DFT results

With VASP (PBE), we obtain for (GeSi)(Si) (thickness 0.8 um, dopant conc. 2E+15 cm-3) an electrical breakdown voltage of 20.0 V, a drift velocity of electrons at the breakdown electric field of 0.891 10⁷ cm/s and a field at which the hole impact ionization coefficient reaches 10⁴ cm⁻¹ of 0.263 MV/cm.

Calculations on CaPd9As (P4mm) with r²SCAN yield a ΔHf of -0.34 eV atom⁻¹.

With r2SCAN+rVV10, we obtain for triclinic CsCuHfBr6 (#1) a crystallographic density Dx of 5.03 g cm⁻³, a decomposition energy (negative if stable) of 21 meV/atom and a cohesive energy of the solid of 3.73 eV atom⁻¹.

Calculations on trigonal CeZrOs4 (#164) with GGA-PBE yield a ΔHf of -0.28 eV atom⁻¹.

With our DFT code (r2SCAN), we obtain for a crystal of MoSe2 grown at anion share 0.35 and a temperature of 1025 °C, with antimony doping of 10^17.5 per cm³ a log10 of the free hole concentration p in cm⁻³ of 17.24, an acceptor energy level of 0.105 eV, a solid solubility as log10(atoms/cm³) of 18.03 and a dopant supersaturation of -0.141 eV.

In the lab, H2O (ice, P63/mmc) shows an optical gap of 7.4 eV (ultraviolet absorption edge). With evGW0 from r2SCAN, we obtain for ice VIII (H2O) a minimum vertical QP gap in eigenvalue-only self-consistent GW with fixed W (evGW0) of 10.29 eV.

With GGA-PBE, we obtain for the (10-11) facet of hexagonal ThGa2 (#191) a surface energy γ of 1.08 J m⁻².

With RPBE, we obtain for the (001) facet of monoclinic Ca2SmIr2 (#12) an adsorption energy of intact N2 (RPBE) of -0.84 eV.

Calculations on cubic LiMgPtSn (#216) with r2SCAN+rVV10 yield a crystallographic density Dx of 8.67 g cm⁻³, a decomposition energy (negative if stable) of -47 meV/atom, a cohesive energy of the solid of 3.96 eV atom⁻¹ and a D(EF) of 0.26 per eV per atom.

With r2SCAN+rVV10, we obtain for the (01-12) facet of trigonal BaMg2Bi2 (#164) a surface energy γ of 0.63 J m⁻².

Calculations on tetragonal CaNd8S9F8 (#129) with r²SCAN yield a crystallographic density Dx of 5.67 g cm⁻³ and a decomposition energy (negative if stable) of 10 meV/atom.

With GGA-PBEsol, we obtain for F/H co-terminated diamond (111) (66.7% F, 33.3% H, ε = −1%) (remark: counted from the hydrogen-terminated face) a change in surface stress of -1.14 N/m.

Calculations on rhombohedral LaLuO3 (#161) with r²SCAN yield a modulus of rigidity of 64 GPa and a tensile modulus of 166 GPa.

Calculations on HgAs2O6 (P-31m) (start: r²SCAN) with GW (G0W0 from r2SCAN) yield a computed band gap of 3.12 eV.

Calculations on orthorhombic Rb2ZrO3 (#63) with r2SCAN with spin-orbit coupling, ΔSCF scaled to measurement yield a Bi³⁺ A-band absorption energy of 3.04 eV.

Calculations on the (010) facet of monoclinic TlAlS2 (#12) with r²SCAN yield a depth of the valence band maximum below the vacuum level in semilocal DFT of 5.11 eV and a χ (semilocal DFT) of 2.52 eV.